Computed values

At the LDA level, Mg6S3SeTe2 (space group Cm) (remark: doubtful) shows a directionally averaged hole effective mass (harmonic mean) of 0.542 mₑ. At the PBEsol level, chalcopyrite magnesium germanium phosphide (ε_biax = +3% in the (001) plane, all other strains zero) shows a directionally averaged hole effective mass (harmonic mean) of 0.244 mₑ, a median of the optical transition energies of 3.860 eV, an elastic strain energy of 17.79 meV atom⁻¹ and a mean biaxial stress (tension positive) of 4.153 GPa. According to PBEsol, Al5 As7 Ga3 P1 (space group #6) (+1.6% [001] uniaxial strain) has a directionally averaged hole effective mass (harmonic mean) of 0.185 mₑ, an elastic strain energy of 2.157 meV atom⁻¹ and a σ_uniaxial (tensile > 0) of 1.965 GPa. According to rSCAN, Ge1 O5 Sr3 (space group #215) (remark: doubtful) has a directionally averaged hole effective mass (harmonic mean) of 1.549 mₑ. According to r2SCAN+rVV10, r-boron nitride (under 3 GPa pressure) (remark: doubtful) has a directionally averaged hole effective mass (harmonic mean) of 0.906 mₑ. According to PBEsol, Pb5 Se2 Sn2 Te5 (space group #160) (remark: doubtful: the gap is so narrow that the bands may be inverted) has a directionally averaged hole effective mass (harmonic mean) of 0.085 mₑ. At the r2SCAN+D3(BJ) level, C12H8AuN5O3 (space group C2) (+0.75% biaxial strain in the (001) plane) (remark: doubtful) shows a directionally averaged hole effective mass (harmonic mean) of 2.198 mₑ. According to r²SCAN, AgGeSeF (space group P4/nmm) has a directionally averaged hole effective mass (harmonic mean) of 0.420 mₑ. According to GAM, Cl3 In2 Na1 (space group #71) (remark: doubtful) has a directionally averaged hole effective mass (harmonic mean) of 0.794 mₑ. At the TASK level, Ag2 Ba1 Nb2 O7 (space group #139) shows a directionally averaged hole effective mass (harmonic mean) of 1.766 mₑ. At the MS0 level, C6 N6 S3 (space group #4) (under 2 GPa pressure) shows a directionally averaged hole effective mass (harmonic mean) of 2.670 mₑ. At the r²SCAN level, Cd1 Pb4 Se5 (space group #166) shows a directionally averaged hole effective mass (harmonic mean) of 0.224 mₑ. According to r2SCAN+D3(BJ), C12H12N2S2 (space group #2) (under 3 GPa pressure) has a directionally averaged hole effective mass (harmonic mean) of 1.459 mₑ. At the r²SCAN level, C6 Ge6 Si3 Sn1 (space group #6) (biaxial ε∥ = -1%, (001) plane) (remark: doubtful) shows a directionally averaged hole effective mass (harmonic mean) of 0.470 mₑ. At the TPSS level, VPO5 (space group P4/nmm) shows a directionally averaged hole effective mass (harmonic mean) of 2.021 mₑ and a median of the optical transition energies of 6.143 eV. At the LAK level, Ag3TlZrS4 (space group P-43m) (+0.5% biaxial strain in the (001) plane) shows a directionally averaged hole effective mass (harmonic mean) of 0.865 mₑ. At the rev-vdW-DF2 level, stibnite antimony sulfide (under +0.75% shear between [001] and [010]) shows a directionally averaged hole effective mass (harmonic mean) of 0.903 mₑ, an elastic strain energy of 0.135 meV atom⁻¹ and a shearing stress of 0.239 GPa. Experimentally, unstrained SiC (phase not stated) has a hole mass of 1 m_e (mean value). According to r²SCAN, 21H-silicon carbide (biaxial ε∥ = +2%, (0001) plane) has a directionally averaged hole effective mass (harmonic mean) of 0.551 mₑ, an elastic strain energy of 15.33 meV atom⁻¹ and a mean biaxial stress (tension positive) of 11.42 GPa. At the r2SCAN+rVV10 level, Mo1 S8 W3 (space group #44) (under 2 GPa pressure) shows a directionally averaged hole effective mass (harmonic mean) of 0.627 mₑ. According to r2SCAN+rVV10, MoSeTe (space group Cm) (-0.5% biaxial strain in the (100) plane) has a directionally averaged hole effective mass (harmonic mean) of 1.255 mₑ, an elastic strain energy of 0.771 meV atom⁻¹ and a mean biaxial stress (tension positive) of -0.935 GPa. At the HLE16 level, SrZn2O3 (space group Immm) shows a directionally averaged hole effective mass (harmonic mean) of 1.297 mₑ. At the OFR2 level, Al5PSb4 (space group R3m) (+1% biaxial strain in the (0001) plane) shows a directionally averaged hole effective mass (harmonic mean) of 0.216 mₑ. At the PBEsol level, Li1 Rh1 Sn1 Ti1 (space group #216) (remark: doubtful) shows a directionally averaged hole effective mass (harmonic mean) of 1.084 mₑ. According to PBEsol, lanthanum yttrium oxide (LaYO3) (space group #148) (biaxial ε∥ = +0.75%, (11-20) plane) (remark: doubtful) has a directionally averaged hole effective mass (harmonic mean) of 1.468 mₑ. At the vdW-DF2 level, C14H9I (space group #62) (under 6 GPa pressure) shows a directionally averaged hole effective mass (harmonic mean) of 1.613 mₑ. At the r²SCAN level, cubic perovskite potassium trifluorozincate (biaxial ε∥ = +2.4%, (110) plane) (remark: doubtful) shows a directionally averaged hole effective mass (harmonic mean) of 1.158 mₑ. At the r²SCAN level, scheelite lutetium orthovanadate (+1.6% [100] uniaxial strain) (remark: doubtful) shows a directionally averaged hole effective mass (harmonic mean) of 2.062 mₑ. At the r2SCAN+D3(BJ)-ATM level, C6H2B2Br2Se4 (space group #2) (in the unit cell of C6H2B2Cl2Se4) (remark: doubtful) shows a directionally averaged hole effective mass (harmonic mean) of 3.494 mₑ. At the PBEsol level, Ge1 N8 Sn5 (space group #166) shows a directionally averaged hole effective mass (harmonic mean) of 0.789 mₑ. According to r²SCAN, Mg1 S1 Te3 Zn3 (space group #38) has a directionally averaged hole effective mass (harmonic mean) of 0.309 mₑ. According to HLE17, MgZn3S2Se2 (space group Cmm2) has a directionally averaged hole effective mass (harmonic mean) of 0.531 mₑ. At the LDA level, carbon disulphide (CS2) (space group #136) (under 2 GPa pressure) (remark: doubtful) shows a directionally averaged hole effective mass (harmonic mean) of 0.652 mₑ.